triclinic Mn2VWO6 (P1, triclinic) by r2SCAN+U → bulk modulus 191 GPa
monoclinic bismuth diselenide (C2/m, monoclinic) by r2SCAN+D4 → bulk modulus 25 GPa
cubic La12Ni7 (Im-3, cubic) by r²SCAN → bulk modulus 40 GPa
triclinic Ti10NbW2MoN14 (P1, triclinic) by r²SCAN → bulk modulus 304 GPa
orthorhombic SrNi5P3 (Cmcm, orthorhombic) by r²SCAN → bulk modulus 155 GPa
cubic aluminum phosphate (I-43m, cubic) by r²SCAN → bulk modulus 83 GPa; vs experiment: AlPO4 (phase not stated): bulk modulus = 36 GPa
hexagonal Na3FeSc2Ir2O9 (P-6m2, hexagonal) by r²SCAN → bulk modulus 138 GPa
hexagonal TiMnGe (P-62m, hexagonal) by r²SCAN → bulk modulus 115 GPa